At the r²SCAN level, SiI$_2$Cl [C2/m] shows a density of 3.17 g/cm³, an energy above competing phases of 18 meV/atom and a cohesive energy of 2.84 eV/atom.

According to r²SCAN+U, GaCrTeO$_6$ [P4$_2$nm] has a density of 6.12 g/cm³ and an energy above competing phases of 0 meV/atom.

At the r²SCAN level, Sc3AlO6 [R-3] shows a density of 3.90 g/cm³, an energy above competing phases of -1 meV/atom and a cohesive energy of 6.99 eV/atom.

At the r²SCAN level, SrCo$_2$Al$_9$ [P6/mmm] shows a density of 3.58 g/cm³, an energy above competing phases of -53 meV/atom, a cohesive energy of 4.03 eV/atom and a states at Fermi level of 0.13 per eV per atom. Experimentally, it has a density of 3.49 g/cm³ (single crystal, measured density).

According to r²SCAN, Mn3P [I-4] has a density of 6.20 g/cm³, an energy above competing phases of 24 meV/atom, a cohesive energy of 3.66 eV/atom and a states at Fermi level of 0.60 per eV per atom. Experiment gives it a density of 6.7 g/cm³.

According to r²SCAN+rVV10, InTeS [Pc] has a density of 5.49 g/cm³, an energy above competing phases of 57 meV/atom and a cohesive energy of 3.24 eV/atom.

According to r²SCAN, Co10RuB3 [Fm-3m] has a density of 8.62 g/cm³, an energy above competing phases of 86 meV/atom, a cohesive energy of 5.20 eV/atom and a states at Fermi level of 0.71 per eV per atom.

At the r²SCAN level, Cu$_3$Ag [P4/nmm] shows a density of 9.59 g/cm³, an energy above competing phases of 57 meV/atom, a cohesive energy of 3.58 eV/atom and a states at Fermi level of 0.29 per eV per atom.

At the r²SCAN+rVV10 level, Ca$_3$Bi$_2$O [Pbam] shows a density of 5.81 g/cm³, an energy above competing phases of 124 meV/atom, a cohesive energy of 4.04 eV/atom and a states at Fermi level of 0.24 per eV per atom.

At the r²SCAN level, chalcopyrite MgGeAs$_2$ shows a density of 4.16 g/cm³, an energy above competing phases of 7 meV/atom and a cohesive energy of 3.19 eV/atom.

At the r²SCAN level, ZnAl$_2$GeN$_4$ [Pmn2$_1$] shows a density of 4.73 g/cm³, an energy above competing phases of -3 meV/atom and a cohesive energy of 4.95 eV/atom.

According to r²SCAN, CeCuSi [P6$_3$/mmc] has a density of 6.26 g/cm³, an energy above competing phases of -50 meV/atom, a cohesive energy of 4.81 eV/atom and a states at Fermi level of 0.60 per eV per atom.

At the MS2 level, Zr$_6$Os$_7$Ga$_{16}$ [Fm-3m] shows a density of 10.66 g/cm³ and a states at Fermi level of 0.41 per eV per atom.

According to r²SCAN+rVV10, Tl4TeSe3 [C2/c] has a density of 7.96 g/cm³, an energy above competing phases of 54 meV/atom and a cohesive energy of 2.78 eV/atom.

At the r²SCAN level, FeGa$_6$Si$_2$ [P-62m] shows a density of 6.17 g/cm³, an energy above competing phases of 267 meV/atom, a cohesive energy of 3.28 eV/atom and a states at Fermi level of 0.25 per eV per atom.

At the r²SCAN level, CsLi$_2$(OH)$_3$ [Cmcm] shows a density of 3.13 g/cm³, an energy above competing phases of 8 meV/atom and a cohesive energy of 3.73 eV/atom.